formula, symmetry, system, theory, remark, hafnium-177 hyperfine interaction tensor eigenvalue closest to zero [MHz], intermediate-magnitude principal value of the ¹⁷⁷Hf hyperfine tensor [MHz], hafnium-177 hyperfine interaction tensor eigenvalue farthest from zero [MHz]
hafnium(IV) oxide (HfO₂), #29, "F_O-F_O, charge -1, spin 1/2, on the O site with 3 Hf at a mean 2.10 Å and the O site with 4 Hf at a mean 2.18 Å, about C1 symmetry, nucleus: Hf with 5 O at 2.10 to 2.21 Å and 2 F at 2.12 to 2.20 Å, 3.44 Å from the atom with the most spin", HSE06, "hardly checked against measurements for such a metal; this charge is never the stable one; the electron may be partly the host's own; the orbital term is left out, and may be large; the isotropic part lacks core polarization", 37.3, 46.9, 55.5